{"compound": "Ga2MgS2SeTe", "space_group": "P1, No. 1", "method": "PET-OMat-S (machine-learned potential)", "G_Hill [GPa]": 19.07, "Young's modulus E in the Hill approximation [GPa]": 48.10, "highest zone-center phonon frequency of the computed cell [1/cm]": 317.0, "energy of mixing ΔE_mix (reference states: MgGa2Se3Te and MgGa2S3Te, both in space group P1) [meV atom⁻¹]": 1.279, "νH": 0.261, "polycrystalline longitudinal elastic wave velocity vl [km/s]": 3.878}
{"compound": "CoMg4NiSc4", "space_group": "Cmmm, No. 65", "method": "MACE-MPA-0 (machine-learned potential)", "G_Hill [GPa]": 28.85, "Young's modulus E in the Hill approximation [GPa]": 73.68, "highest zone-center phonon frequency of the computed cell [1/cm]": 238.8, "energy of mixing ΔE_mix (reference states: Mg2Sc2Co and Mg2Sc2Ni, both in space group I4/mmm) [meV atom⁻¹]": 3.351, "νH": 0.277, "polycrystalline longitudinal elastic wave velocity vl [km/s]": 5.385}
{"compound": "GaO4V", "space_group": "I-4, No. 82", "method": "DFT (PBEsol)", "G_Hill [GPa]": 8.00, "Young's modulus E in the Hill approximation [GPa]": 18.46, "C11 [GPa]": 31.36, "C12 [GPa]": -15.89, "C13 [GPa]": 5.93}
{"compound": "AuCl3CsK3", "space_group": "Pm-3m, No. 221", "method": "DFT (PBEsol)", "G_Hill [GPa]": 7.58, "Young's modulus E in the Hill approximation [GPa]": 19.55, "C11 [GPa]": 36.45, "C12 [GPa]": 5.05, "C44 [GPa]": 4.43, "highest zone-center phonon frequency of the computed cell [1/cm]": 156.2}
{"compound": "In3Ga2Al2As7", "space_group": "I-4m2", "method": "DFT (PBEsol)", "G_Hill [GPa]": 33.58, "Young's modulus E in the Hill approximation [GPa]": 85.66, "C11 [GPa]": 115.5, "C12 [GPa]": 26.76, "C13 [GPa]": 48.53}
{"compound": "Br4Cl2CsLiZr", "space_group": "C2, No. 5", "method": "DFT (PBEsol)", "G_Hill [GPa]": 4.48, "Young's modulus E in the Hill approximation [GPa]": 11.93, "νH": 0.332, "polycrystalline longitudinal elastic wave velocity vl [km/s]": 2.324, "transverse acoustic velocity vT in polycrystalline form [km/s]": 1.165}
{"compound": "AuGaSSe", "space_group": "C2, No. 5", "method": "SevenNet-l3i5 (machine-learned potential)", "G_Hill [GPa]": 7.60, "Young's modulus E in the Hill approximation [GPa]": 20.42, "highest zone-center phonon frequency of the computed cell [1/cm]": 348.4, "energy of mixing ΔE_mix (reference states: AuGaSe2 and AuGaS2, both in space group I-42m) [meV atom⁻¹]": -1.130, "νH": 0.344, "polycrystalline longitudinal elastic wave velocity vl [km/s]": 2.314}
{"compound": "Cd3Ga3SSb3Se2", "space_group": "Cm, No. 8", "method": "MACE-MPA-0 (machine-learned potential)", "G_Hill [GPa]": 19.42, "Young's modulus E in the Hill approximation [GPa]": 50.89, "highest zone-center phonon frequency of the computed cell [1/cm]": 256.9, "energy of mixing ΔE_mix (reference states: CdGaSbSe and CdGaSbS, both in space group R3m) [meV atom⁻¹]": -1.558, "νH": 0.311, "polycrystalline longitudinal elastic wave velocity vl [km/s]": 3.680}
{"compound": "Cd2N4PTl", "space_group": "Pmn21, No. 31", "method": "DFT (PBEsol)", "G_Hill [GPa]": 54.40, "Young's modulus E in the Hill approximation [GPa]": 144.3, "νH": 0.326, "polycrystalline longitudinal elastic wave velocity vl [km/s]": 5.191, "transverse acoustic velocity vT in polycrystalline form [km/s]": 2.637, "Debye temperature from elastic constants [K]": 367.8}
{"compound": "zinc blende CuI", "system": "0.5 GPa", "lab value": "CuI (sphalerite, F-43m) at ambient pressure: C11 = 45.1 GPa, C12 = 30.7 GPa, C44 = 18.2 GPa", "method": "PET-OMAD-S (machine-learned potential)", "G_Hill [GPa]": 15.00, "Young's modulus E in the Hill approximation [GPa]": 40.99, "C11 [GPa]": 62.32, "C12 [GPa]": 45.76, "C44 [GPa]": 22.31, "νH": 0.367}
{"compound": "ZrTiGe", "space_group": "P-62m", "method": "MACE-MPA-0 (machine-learned potential)", "G_Hill [GPa]": 78.75, "Young's modulus E in the Hill approximation [GPa]": 199.1, "C11 [GPa]": 241.9, "C12 [GPa]": 96.67, "C13 [GPa]": 100.5, "C33 [GPa]": 192.9}
{"compound": "Ti2RhCuAl2", "space_group": "P-6m2", "method": "MACE-MPA-0 (machine-learned potential)", "G_Hill [GPa]": 51.82, "Young's modulus E in the Hill approximation [GPa]": 138.4, "C11 [GPa]": 260.4, "C12 [GPa]": 118.3, "C13 [GPa]": 93.57, "C33 [GPa]": 167.6}
{"compound": "As2Mg2Sr", "space_group": "I4/mmm, No. 139", "method": "DFT (PBEsol)", "G_Hill [GPa]": 12.78, "Young's modulus E in the Hill approximation [GPa]": 35.04, "C11 [GPa]": 105.8, "C12 [GPa]": 13.94, "C13 [GPa]": 22.35}
{"compound": "Ba3Ca4Sn4Sr", "space_group": "Pm, No. 6", "method": "DFT (PBEsol)", "G_Hill [GPa]": 19.15, "Young's modulus E in the Hill approximation [GPa]": 47.50, "highest zone-center phonon frequency of the computed cell [1/cm]": 175.4, "energy of mixing ΔE_mix (reference states: BaCaSn and SrCaSn, both in space group Pnma) [meV atom⁻¹]": 2.189, "νH": 0.240, "polycrystalline longitudinal elastic wave velocity vl [km/s]": 3.579}
{"compound": "AgCuO10S4", "space_group": "P-1, No. 2", "method": "MACE-MPA-0+D3(BJ) (machine-learned potential)", "G_Hill [GPa]": 7.76, "Young's modulus E in the Hill approximation [GPa]": 20.83, "νH": 0.341}
{"compound": "BiCa2MgSb", "space_group": "Cmc21, No. 36", "method": "DFT (PBEsol)", "G_Hill [GPa]": 23.24, "Young's modulus E in the Hill approximation [GPa]": 57.26, "νH": 0.232, "polycrystalline longitudinal elastic wave velocity vl [km/s]": 3.681, "transverse acoustic velocity vT in polycrystalline form [km/s]": 2.174, "Debye temperature from elastic constants [K]": 232.3}